{"compound": "Pt2NiCu9", "space_group": "P-3m1", "system": "(0001) surface plane, film thickness 12.5 Å", "method": "r2SCAN", "theoretical band gap [eV]": 0.00}
{"compound": "SrPd4Si", "space_group": "Pmma", "system": "Ba_Sr, 1 out of 4", "method": "PBEsol", "substitution energy [eV]": 0.31}
{"compound": "Fe3PtPd2Ni2", "space_group": "Cm", "method": "PBEsol", "electronic density of states near the Fermi level (within about 0.4 eV) [states/eV per atom]": 0.879, "spin polarization around the Fermi energy [%]": -52.66, "maximum spin magnetic moment on a single atom [Bohr magnetons]": 3.032}
{"compound": "TaW3Se6Te2", "space_group": "P3m1", "method": "MS0", "electronic density of states near the Fermi level (within about 0.4 eV) [states/eV per atom]": 0.238}
{"compound": "delta-WN", "system": "As_W, 1 out of 18", "method": "HSE06", "remark": "doubtful: this method may have relaxed the cell to another structure than the given one", "substitution energy [eV]": 1.68}
{"compound": "W2Mo2SSe7", "space_group": "P3m1", "system": "neutral Mo vacancy (next to 6 Se), 36-atom cell", "method": "rev-vdW-DF2", "remark": "doubtful: the moment doesn't fit the electron count, so bands are partly filled on this k-mesh", "theoretical E_LUMO − E_HOMO [eV]": 0.000}
{"compound": "TiAu2Zn2", "space_group": "Cmcm", "method": "r2SCAN", "cell length a [angstrom]": 4.224, "lattice constant b [angstrom]": 17.38, "lattice constant c [angstrom]": 4.319, "mass density [g/cm³]": 12.00, "mean nearest-neighbour (NN) spacing [angstrom]": 2.688, "minimum interatomic distance [angstrom]": 2.678}
{"compound": "LiInSi2O6", "space_group": "C2/c", "system": "(001) surface, 7.6 Å film", "method": "r2SCAN+D4", "remark": "doubtful: it includes the strain energy of another functional's geometry", "γ_surf [J/m²]": 1.70}
{"compound": "Mg2Cr3GaS8", "space_group": "R-3m", "system": "neutral V_Mg, supercell of 28 atoms", "method": "r2SCAN", "remark": "not the ground state", "total magnetic moment per cell [Bohr magnetons]": 16, "maximum spin magnetic moment on a single atom [Bohr magnetons]": 2.865}
{"compound": "cubic Laves phase TaCo2", "system": "Sb_Co, 1 out of 16", "method": "LDA", "remark": "doubtful: it includes the strain energy of another functional's geometry", "substitution energy [eV]": 0.71}
{"compound": "Sr2In2O5", "space_group": "C2/m", "method": "PBEsol", "compression modulus [GPa]": 122}
{"compound": "Ni2SnSb", "space_group": "P-6m2", "system": "neutral V_Ni, relative to the pure elements, supercell of 32 atoms", "method": "AM05", "remark": "doubtful: it includes the strain energy of another functional's geometry", "E_form [eV]": 0.94}
{"compound": "CuAuBi2Te6", "space_group": "Cm", "method": "r2SCAN", "remark": "doubtful", "electron effective mass m* [m_e]": 0.25}
{"compound": "Cd3Zn5S4Se4", "space_group": "P3m1", "system": "P substituting for Se (site 1 of 4), 1 in 12", "method": "r2SCAN", "cell length a [angstrom]": 3.998, "lattice constant c [angstrom]": 26.71, "doped-site bond distance d_avg, averaged over the 4 nearest neighbours [angstrom]": 2.320, "ΔV_atom/V_atom [%]": -0.583}
{"compound": "MoFePtNi", "space_group": "I-4m2", "system": "(100) surface plane, film thickness 7.2 Å", "method": "BEEF-vdW", "remark": "doubtful", "magnetic moment per atom [Bohr magnetons per atom]": 0.54}
{"compound": "RuCoCu", "space_group": "P-3m1", "system": "(10-10) surface plane, film thickness 4.5 Å", "method": "HSE12", "remark": "doubtful: the run may have ended in a false, metastable or unconverged electronic or spin state", "magnetic moment per atom [Bohr magnetons per atom]": 0.96}